Simulation summary

Q: What does r2SCAN give for columbite-type V2ZnO6?
A: The shear modulus G is 61 GPa and the modulus of elasticity is 163 GPa.

Task: estimate the r2SCAN result for monoclinic perovskite ScBiO3.
Answer: lattice contribution to the thermal conductivity along a at 300 K (Boltzmann transport, r2SCAN functional) 2.83 W/(m K), b-axis κ_l at T = 300 K obtained by solving the BTE with the r²SCAN functional 2.26 W/(m K), c-axis phonon thermal conductivity κ_ph at T = 300 K (Boltzmann transport equation, r²SCAN meta-GGA) 2.37 W/(m K), phonon mean-free-path at a normalised accumulated thermal conductivity of 0.5 at 300 K (Peierls–Boltzmann equation, r²SCAN) 11.8 nm, isotopically pure average lattice thermal conductivity at 300 K (r2SCAN, BTE) 2.53 W/(m K) and 4-phonon to total scattering rate ratio for heat-carrying modes (phonon BTE, r2SCAN, 300 K) 15.1 %

Q: What does r2SCAN+rVV10 give for a (111)-oriented surface of CaLiAs (Pnma)?
A: The surface energy σ is 1.00 J/m².

Q: What does r2SCAN give for RuNb4 (C2/m)?
A: The formation energy is -0.15 eV/atom.

Task: estimate the HSE06 result for InY3S6 (Pnnm).
Answer: theoretical energy band gap 1.86 eV

Q: What does HSE06 give for zinc-blende BeTe?
A: The theoretical minimum direct band gap is 4.47 eV, the calculated density is 5.07 g/cm³ and the decomposition energy ΔE_d (compound minus competing phases) is -500 meV per atom.
When BeTe (F-43m) is measured, the smallest direct gap is 4.1 eV (298 K) and the density is 5.09 g/cm³ (zincblende, calculated (X-ray) density).

Task: estimate the HSE06 result for ScLa3O6 (R-3).
Answer: theoretical minimum direct band gap 5.64 eV and theoretical band gap with SOC 5.62 eV

Task: estimate the Boltzmann equation in r2SCAN result for HgMoO4 (C2/c).
Answer: coherence fraction κ_C/(κ_P + κ_C) at 300 K from r2SCAN BTE calculations 6.71 %, lattice thermal conductivity anisotropy κ_max/κ_min at 300 K (r2SCAN) 3.08, lattice thermal conductivity along the least conductive direction at 300 K (r2SCAN) 1.56 W/(m K), mean phonon Γ/ω (r2SCAN, 300 K) 2.3 % and lattice thermal conductivity (κ_xx + κ_yy + κ_zz)/3 at 300 K (r2SCAN, BTE) 2.93 W/(m K)